DFT results

a-InGaZnO4 (6.9 OH/nm²), band of the bend of OH bonded to Ga and Si (the lower in wavenumber of 2 such; one mode per cell) at the reacting site after the step O-SiH2(NHtBu)* + H2O → O-SiH2(OH)* + tBuNH2 (earlier: SiH2(NHtBu)2 binds at O-H and loses NHtBu as tBuNH2), simulation cell of 1.2 nm² by PBEsol (remark: such values missed their lab check in r2SCAN+rVV10; one small patch, and a learned potential made the glass; the product may have lower forms; less sure, as it couples to atoms that were held) -> harmonic frequency 429 cm-1
β-Si3N4(0001) surface terminated with 6.0 NH2 and 6.0 NH per nm², band of the symmetric N-H stretch of weakly hydrogen-bonded NH2 bonded to Hf and Si (the lower in wavenumber of 2 such; one mode per cell) at the reacting site before the step N-HfCl(NH2)2* + NH3 → N-Hf(NH2)3* + HCl (earlier: HfCl4 binds at N-H and loses Cl as HCl, then NH3 replaces the grafted group's Cl with NH2, releasing HCl (twice)), simulation cell of 1.5 nm² by PBEsol (remark: such values missed their lab check in r2SCAN+rVV10) -> harmonic frequency 3261 cm-1
alpha-cristobalite SiO2 (101) surface carrying 4.9 × 10¹⁴ single silanols/cm², band of the Si-O stretch of OH bonded to Si (mixed with the bend of OH bonded to Si; motion of the slab's own bonds; the higher in wavenumber of 2 such; 2 modes per cell) at the reacting site after the step O-H* + Hf(MeCp)2Me(OMe) → O-Hf(MeCp)2Me* + MeOH, simulation cell of 1.6 nm² by r2SCAN+rVV10 (remark: such values missed their lab check in r2SCAN+rVV10; the product may have lower forms) -> intensity-weighted average harmonic wavenumber 969 cm-1, ω_harm (D in place of H) 911 cm-1
Mo(110) with a (2×1) half-layer of O in threefold hollows, band of the rock of CH3 bonded to Si (the highest in wavenumber of 3 such; 3 modes per cell) at the reacting site after the step SiMe3(NMe2) → SiMe3* + NMe2*, simulation cell of 1.1 nm² by PBEsol (remark: such values missed their lab check in r2SCAN+rVV10; the product may have lower forms) -> intensity-weighted average harmonic wavenumber 815 cm-1
Si(100)-(2×1) with 0.5 ML OH and 0.5 ML H (one of each on every dimer, OH all on one side of the row), band of the Mo-O stretch of O bonded to Mo (one mode per cell) at the reacting site after the step O-H* + O-MoO2Cl* → (O)2MoO2* + HCl (earlier: MoO2Cl2 binds at O-H and loses Cl as HCl), simulation cell of 1.2 nm² by rev-vdW-DF2 (remark: the product may have lower forms) -> harmonic frequency 984 cm-1
a-HfO2 (6.7 OH/nm²), band of the bend of OH bonded to two Hf (mixed with the antisymmetric Hf-O stretch of OH bonded to two Hf; the 5th highest in wavenumber of 5 such; one mode per cell) at the reacting site before the step O-HfCl3* + H2O → O-HfCl2(OH)* + HCl (earlier: HfCl4 binds at O-H and loses Cl as HCl), simulation cell of 1.2 nm² by rev-vdW-DF2 (remark: such values missed their lab check in r2SCAN+rVV10; one small patch, and a learned potential made the glass) -> harmonic frequency 587 cm-1
hexagonal La2O3 (P-3m1), Ge on La's site next to interstitial H, charge +2, C1 symmetry, further mode above the host's phonon bands: the 4th highest of 4, largest on an O with 1 Ge, 3 La and 3 O as neighbours by r2SCAN -> harmonic vibrational frequency 648 cm-1